First-principles data

Crystal & Space group & Theory & Energy above the ground-state hull [meV/atom] & Cohesion energy [eV atom⁻¹] & Density [g/cm^3] \\
\hline
KLiMgS₂ & I4̄m2, No. 119 & r²SCAN & 0.0 & 3.57 & 2.01 \\